| compound | symmetry | case | method | remark | result |
|---|---|---|---|---|---|
| silicon carbide | P63mc, no. 186 | (11-20) face, 4H polytype, 15.4 Å slab, relaxed in the 1×1 cell, cut between atomic planes 1.54 Å apart, with Si and C outermost on both sides, for the Si atom 0.24 Å below the outermost atom | r²SCAN | - | outward displacement from the ideal bulk position -0.21 angstrom; lateral displacement relative to the bulk-terminated position 0.21 angstrom; q_Bader 2.63 e; minimum Si-C distance 1.767 angstrom |
| O-site Cl in amorphous In-Ga mixed oxide ([In]:[Ga] = 1:5) | - | at an O site originally bonded to Ga at 1.87 Å, Ga at 1.91 Å, Ga at 1.92 Å | HSE06 (relaxed in HSE06) | a learned potential made the glass; not checked against measurements; one site in one model; includes a lasting rearrangement of the glass | reaction energy Er for occupying the vacant O site from ½Cl2 (charge state going from 0 to +1, electron chemical potential at the CBM, negative if downhill) -1.66 eV; reaction energy Er for occupying the vacant O site from ½Cl2 (charge state going from +2 to +1, electron chemical potential at the CBM, negative if downhill) -1.40 eV |
| [Cu(C2H2N3)(C2H3N3)(H2O)3]⁺(aq) | - | square pyramidal, doublet, ligand bound by 2 ring N, protonated at ring N; ligand, in any protonation state: 1,2,4-triazole | B3LYP-D4/C-PCM with no outer waters | - | highest ν_harm 3838 cm⁻¹ |
| α-cristobalite SiO2(101) with 4.9 single silanols per nm² | - | band of the antisymmetric C-H stretch of CH3 bonded to C (6 modes per cell) at the reacting site after the step O-H* + Hf(OEt)4 → O-Hf(OEt)3* + EtOH, 1.6 nm² cell | rev-vdW-DF2 | such values missed their lab check in r2SCAN+rVV10; the product may have lower forms | harmonic vibrational frequency (intensity-weighted average) 3012 cm⁻¹ |
| the gas-phase abstraction Cu(P(CH3)3)(acac) + CH3 → Cu(CH3C(O)CHC(CH2)O)(P(CH3)3) + CH4 | - | acac: acetylacetonate | r2SCAN-D4//ωB97X-D3(BJ) | the same calculation in ωB97M-V missed its lab check on transition metals' reaction enthalpies | enthalpy of reaction at 298 K -48.5 kJ mol⁻¹ |
| gaseous W(iPr)Cl5 | - | name: pentachloro(isopropyl)tungsten | G0W0@ωB97X-D3(BJ)//ωB97X-D3(BJ) | not checked against measurements | binding energy of occupied level 1, counted from the highest, with levels of like energy grouped 9.8 eV; binding energy of occupied level 2, counted from the highest, with levels of like energy grouped 10.7 eV; binding energy of occupied level 3, counted from the highest, with levels of like energy grouped 11.3 eV; binding energy of occupied level 4, counted from the highest, with levels of like energy grouped 11.5 eV; binding energy of occupied level 5, counted from the highest, with levels of like energy grouped 12.0 eV; binding energy of occupied level 6, counted from the highest, with levels of like energy grouped 12.5 eV |
| atomic C adsorbed on Si-terminated NbSi2(10-12) precovered with 13.7 Si per nm² | - | 1.53 nm² cell | RPBE//rev-vdW-DF2 | the same calculation in rev-vdW-DF2 missed its lab check on clean surfaces; the layer has a lower arrangement that the search missed | ΔEf [CH4(g)/H2(g) reference] 2.07 eV; ΔE_ads relative to the clean surface (positive = weaker adsorption) -0.09 eV |
| decomposition of surface-bound C2H6 to 2 surface-bound CH3 fragments on the Rh(100) facet | - | - | optB88-vdW//rev-vdW-DF2 | the same calculation in rev-vdW-DF2 missed its lab check | activation energy from the adsorbed reactant 1.76 eV; apparent activation energy relative to the gas-phase reactant 1.40 eV |
| reaction Hf(HN(CH3)2)(N(CH3)2)CpN* → Hf(N(CH3)2)CpN* + HN(CH3)2* on Hf/N-terminated HfN(100) | - | - | r2SCAN+rVV10//rev-vdW-DF2 | the same calculation in rev-vdW-DF2 missed its lab check; the barrier may be far too high, as the path may not begin at the reactant's lowest pose; no saddle, as the path falls straight to the products | peak energy of the proposed reaction pathway with respect to the adsorbed reactant 1.22 eV |
| β-Si3N4(0001) with 6.0 NH2 and 6.0 NH per nm² | - | band of the C-C stretch of CH3 bonded to C (mixed with the C-C stretch of C bonded to three C and Ru; the lower in wavenumber of 2 such; one mode per cell) at the reacting site after the step Ru(dmbd)(CO)3 → Ru(dmbd)(CO)2* + CO (dmbd = 2,3-dimethylbutadiene), 1.5 nm² cell | rev-vdW-DF2 | the product may have lower forms | mean bond distance of the stretching bonds 1.503 angstrom |
| acid hydrolysis of the Ga–O bond in the Ga2O3 cluster model GaCl2(H2O)-OGa(OH)2(H2O) by aqueous H3O⁺ | - | 3 further explicit waters, etchant at 1 mol/L, hydrolysis | LC-ωPBE-D3(BJ)/SMD//B3LYP-D4 | this method missed its lab check; the change with temperature is unreliable; the metal has fewer neighbors than in many solids, so may react far more easily than its film; the metal may hold too few waters; ωB97M-V's barriers on metals are below measured ones; forms with a further bridge, which can be much lower, were left out | log10 of the reaction rate per bond in 1/s from the Eyring equation at 80 °C with 1 M etchant 8.0; log10 of the reaction rate per bond in 1/s from the Eyring equation at 160 °C with 1 M etchant 6.8 |
| single Au adatom at a square-microfacet (A-type) step on the Re(0001) surface | - | - | r2SCAN+rVV10 | - | total-energy difference, adatom at the base of the step minus adatom on the terrace -0.715 eV |
| sulfur diffusion along the CSL heterointerface of Rh(111) and N-terminated TaN(0001) in the WC structure | - | matched at 16:13 surface cells, rotated by 13.9°, TaN strained by 1.5% and 1.5% | RPBE | the same calculation in r2SCAN missed its lab check; an idealized interface | ΔE_seg (reference: most stable solute site in bulk Rh, negative = segregation favored) -1.44 eV |
| hexagonal gallium nitride | - | complex formed by a vacant gallium site and cadmium replacing gallium, net spin 3 μB at charge -1 and 2 μB at charge -2 | r2SCAN + one-dimensional multiphonon theory with HSE06 coupling | the spin is unsure; the pair isn't bound at some charges; from an extrapolated curve; other routes probably dominate; such values missed their lab check badly, and real capture can be far faster | direct NMP hole capture cross section, 300 K, charge state -2 4.5e-18 cm² |
| gaseous RhCl3(CO)2 | - | - | r2SCAN-D4//ωB97X-D3(BJ) | - | singlet–triplet energy difference (triplet minus singlet) 43.6 kJ mol⁻¹ |
| hydroxylated monoclinic HfO2(-111), with 2.3 terminal OH and 2.3 bridging OH per nm² | - | band of the bend of OH bonded to Hf (one mode per cell) at the reacting site before the step O-H* + Si(nPr)Cl3 → O-Si(nPr)Cl2* + HCl, 1.3 nm² cell | r2SCAN+rVV10 | - | fraction of the band's vibrational character from the assigned motion 79 % |
| interstitial C near the interface of SiO2 on 4H-SiC(1-100) | - | 0.9 Å into the 4H-SiC from interface 1, bonded to 3 C at charge +2, bonded to 3 C + 1 Si at charge -2 | HISS | one site in one model; shallow levels aren't counted; includes a wider rearrangement of the stack; the defect moves or rebonds away from this site | favored charge state with the Fermi energy at the 4H-SiC VBM 2 e; thermodynamically stable charge state with the Fermi level at the 4H-SiC CBM -1 e |
| CH3CH2I adsorbed on Mo(110) precovered with 5.3 I per nm² | - | 1.12 nm² cell | RPBE//rev-vdW-DF2 | the same calculation in rev-vdW-DF2 missed its lab check on clean surfaces | adsorption energy E_ads (negative = bound) 0.31 eV; ΔE_ads relative to the clean surface (positive = weaker adsorption) 0.87 eV |
| Ni interstitial in a-SrTiO3 | - | charge 0, mean over cells | r²SCAN | a learned potential made the glass | Bader charge of nickel (Ni) at the beginning of the diffusion hop 0.20 e; total magnetic moment in the initial state of migration 0.0 μB; closest-atom distance from Ni at the starting site for migration 1.80 angstrom; host strain energy at the start of the migration path 0.60 eV |
| reaction Co(acac)2(g) + 0.6735 SiH(CH3)3(g) → Co(s) + 0.6735 Si(CH3)3(OC(CH3)(CHC(CH3)(O)))(g) + 0.9388 CHCCHCO(g) + 6/7 CO2(g) + 2.02 CH4(g) | - | acac: acetylacetonate | r2SCAN+rVV10//rev-vdW-DF2 | this method missed its lab check, putting depositions too far uphill | reaction energy (electronic) 2.38 eV; ΔG at 200 °C with each gas at 1 bar -0.07 eV; ΔG at 300 °C with each gas at 1 bar -0.54 eV; ΔG at 400 °C with each gas at 1 bar -1.00 eV |
| HZO | Pc, no. 7 | complex formed by a hydrogen interstitial and tantalum replacing hafnium, polar orthorhombic phase, Hf and Zr in alternate (001) planes, charge -1, spin 1/2, about C1 symmetry, nucleus: Hf with 7 O at 2.09 to 2.33 Å and 1 H at 2.44 Å, 3.43 Å from the atom with the most spin | DD-PBE0 on HSE06 geometries | hardly checked against measurements for such a metal; the isotropic part lacks core polarization | ¹⁷⁷Hf Fermi contact hyperfine interaction -0.42 MHz; ¹⁷⁷Hf anisotropic hyperfine parameter b (A∥ = a + 2b) 1.76 MHz |
| fluorine substituting for oxygen in amorphous indium gallium zinc oxide (In:Ga:Zn = 1:3:6) | - | mean over sites | HSE06 (relaxed in HSE06) + transition-state theory with r2SCAN prefactors | a learned potential made the glass; not checked against measurements; a lower hop is often missed; one hop doesn't show how mobile it is | log10 of the F hopping rate in s⁻¹ over the lowest barrier, charge state +1, at 100 °C -5.7; log10 of the F hopping rate in s⁻¹ over the lowest barrier, charge state +1, at 250 °C -0.3; log10 of the F hopping rate in s⁻¹ over the lowest barrier, charge state +1, at 400 °C 2.6 |
| the product complex of the gas-phase protolysis Hf(N(CH3)2)4 + H2O2 → Hf(N(CH3)2)3(OOH) + HN(CH3)2 | - | singlet | r2SCAN-D4//ωB97X-D3(BJ) | not checked against measurements | H_rel (298 K, separated reactants as zero) -156.1 kJ mol⁻¹ |
| hydroxylated anatase TiO2(001), with 4.7 terminal OH per nm² | - | N atom (in C7H11NTi; bonded to 2 C and Ti) of the adsorbed product of the step O-H* + O-Ti(C5H5)(NMe2)2* → (O)2Ti(C5H5)(NMe2)* + HNMe2 (earlier: TiCp(NMe2)3 binds at O-H and loses NMe2 as HNMe2), coverage 0.78 per nm² | PBEsol ΔSCF on r2SCAN+rVV10 geometries | not checked against measurements; the real surface's full reconstruction is left out; the product may have lower forms | core-level N 1s binding-energy shift (relative to N bonded to 2 C and Ti in gaseous TiCp(NMe2)3) 0.11 eV |
| non-crystalline In–Ga–Zn oxide with [In]:[Ga]:[Zn] = 3:1:1 | - | Zn atom (bonded to 4 O at 1.96 to 2.12 Å), defect-free, quenched sample 8 | r²SCAN | such values missed their lab check; a learned potential made the glass; the sign means little, as η is near 1 | C_Q(⁶⁷Zn) 17.7 MHz; ηQ 0.94 |
| V_O defect in amorphous In-Zn oxide, In/Zn = 2/1 | - | 168-atom sample no. 4, Fermi level at the conduction band minimum, against ½O2 | HISS | a learned potential made the glass; not checked against measurements | E_f at the most stable site (q = +2) 1.94 eV |
| SiO2 on Si0.75Ge0.25(001) strained to Si | - | Si atom (bonded to 1 H at 1.57 Å and 3 Si at 2.33 to 2.34 Å; bonded to the added H; 8.7 Å into the Si0.75Ge0.25 from the other interface) at interstitial H (charge +1; 8.1 Å into the Si0.75Ge0.25 from the interface) in a stack | HSE | one small model of the interface; the alloy is an ordered stand-in | ground-state intrinsic atomic orbital (IAO) charge on the silicon atom 0.20 e |
| Al_Hf substitutional defect in the TiN(001)/m-HfO2(010)/TiN(001) heterostructure with 7.5 O/nm² in excess | - | 5.8 Å from the electrode's outer plane at interface 1, in the monoclinic HfO2, at a site bonded to 7 O, 9.4×10¹³ per cm² | r²SCAN | one site in one model | defect charge q for the Fermi level at that of the electrode -1 e; change in the electrode's Bader electron count caused by the defect -0.34; qB(Al), the net Bader charge 2.60 e; Al–O bond length, the shortest bond of the Al atom 1.830 angstrom |
| zinc blende ZnSe | F-43m, no. 216 | complex formed by a hydrogen interstitial and a vacant selenium site, charge -1, atom: Zn with 1 Zn at 2.44 Å and 3 Se at 2.54 to 2.87 Å, 1.9 Å from the defect | HSE06 ΔSCF on r2SCAN geometries | such values missed their lab check, which had only other elements | Zn 2p BE shift vs. pristine crystal -0.87 eV |
| non-crystalline In–Ga–Zn oxide with [In]:[Ga]:[Zn] = 1:3:2 | - | O atom (bonded to 2 Ga and 1 Zn; 2.73 Å from the defect) at interstitial H (charge +1; as a hydroxyl; nearest metals Zn at 2.5 Å, Zn at 2.5 Å, In at 2.6 Å, In at 2.7 Å and In at 2.8 Å) | HSE06 on r2SCAN geometries | such values missed their lab check; a learned potential made the glass | oxygen-17 quadrupolar coupling C_Q 5.56 MHz |
| Hf substituted at the W position in non-crystalline W39Si23N38 | - | mean over sites | RPBE on r2SCAN geometries | not checked against measurements; a learned potential made the glass; sites were chosen for an easy hop of the host's atom | E_bind to an adjacent W vacancy (> 0 for attraction) 0.02 eV; vacancy-mediated migration barrier into an adjacent W vacancy 0.92 eV; vacancy-hop activation energy relative to W self-diffusion (migration barrier difference minus binding energy) -0.28 eV |
| the aqueous oxidation of the Si-H bond of Si(OH)3-H by H2O2 with F⁻ | - | 3 further explicit waters, etchant at 1 mol/L, its parts already together, multistep oxidation | ωB97M-V/C-PCM//B3LYP-D4 | this method missed its lab check; probably too high, as this functional overestimates saddles with a long O-O bond | TS2 free energy relative to the sum of the isolated reactants (H-O forms as Si-H and O-O break with H transfer, T = 25 °C) 93.0 kJ mol⁻¹ |